crystal & case & method & result \\
\hline
protonolysis reaction Al(C$_2$H$_5$)(NH$_2$)$_2$(g) + NH$_3$(g) → Al(NH$_2$)$_3$(g) + C$_2$H$_6$(g) & - & ωB97X-D3(BJ) & Al-N distance (new bond, first product) 1.77 Å; Mayer bond order (MBO) of the newly formed Al–N bond in the first product 1.17; Hirshfeld partial charge on the Al atom of the first product 0.60 e; length of the newly formed H–C bond in the second product 1.10 Å; Mayer bond order of the new H-C bond in the second product 0.98 \\
first TS of the aqueous Al(OH)$_2$(H$_2$O)-NHAl(OH)$_2$(H$_2$O) + H$_2$SO$_4$ reaction (Al-N bond breaking, cluster model of AlN) & 3 further explicit waters, etchant at 1 mol/L, its parts already together, a path on which the metal first binds the new group; at this point: Al-O forms & B3LYP-D4/C-PCM & length of the Al–N bond to the leaving group 1.888 Å; imag. freq. (abs. value) 76 1/cm; forming Al–O bond distance 2.683 Å; angle between the incoming and leaving groups at the reaction center 74 ° \\
reactant complex of the gas-phase ligand exchange Ta((CH3)3CN)(N(CH3)2)3 + Al(CH3)3 → Ta((CH3)3CN)(N(CH3)2)2(CH3) + Al(N(CH3)2)(CH3)2 & singlet & ωB97X-D3(BJ) & r_Al–N (bond formed during the reaction) 2.03 Å; bond order (Mayer) of the Al–N bond formed on going from reactants to products 0.45 \\
intermediate formed during Al–N scission of the AlN model cluster Al(OH)$_2$(H$_2$O)-NH$_2$ by aqueous HBr & 3 further explicit waters, etchant at 1 mol/L, its parts already together, a path on which the metal first binds the new group; at this point: with the bond whole and a new group other than water on the metal & B3LYP-D4/C-PCM & length of the Al–N bond to the leaving group 1.966 Å; new Al–Br bond length 2.668 Å; angle of the new bond relative to the bond to the leaving group 86 ° \\